Calculated properties

When SrTi3O7 (space group P21/m) (under uniaxial strain of -2% in the [100] direction) is calculated with r2SCAN, the maximum distance from O to its first-shell neighbors is 2.275 Å and the avg. transverse strain εT is 0.575 %.

We ran AM05 on Co2Pd2Mn (space group I4mm) and found that its magnetization M is 1.50 μB per atom.

When LaPtAs (space group I41md) is calculated with r2SCAN, the incompressibility is 114 GPa.

We ran HSE06 on H-type La2Si2O7 (under uniaxial strain of -1.6% in the [010] direction) and found that its calculated direct band gap is 6.940 eV.

We ran PBEsol on Ca2IrNi3P4 (space group P-4m2) (at a pressure of 16 GPa) and found that its near-Fermi-level density of states (DOS, window half-width ≈ 0.2 eV) is 0.458 states/eV per atom.

We ran MACE-MPA-0 (machine-learned potential) on Co2CuIn (space group P4/mmm) (remark: doubtful: it relaxed to a cell whose proportions differ from the given one's by over 8%) and found that its E_f is 0.21 eV per atom.

When Mn7Ni3 (space group C2/m) is calculated with SevenNet-l3i5 (machine-learned potential) (remark: not the ground state), the incompressibility is 133 GPa.

When Cr3GaC2 (space group P63/mmc) is calculated with PBEsol, the elastic modulus C13 is 146.3 GPa, the elastic modulus C33 is 368.0 GPa, the elastic modulus C44 is 119.2 GPa, the max. atomic spin moment ms is 0.663 μ_B, the Poisson's ratio νH in the Hill approximation is 0.266 and the aggregate compressional wave velocity VP is 7.169 km s⁻¹.